First-principles data

VMo$_2$WSe$_8$ (P3m1, #156); rVV10; elastic constant C13: 14.02 GPa; elastic constant C33: 53.14 GPa; elastic constant C44: 12.48 GPa; largest spin moment on one atom: 0.925 μB; Poisson's ratio (Hill average): 0.249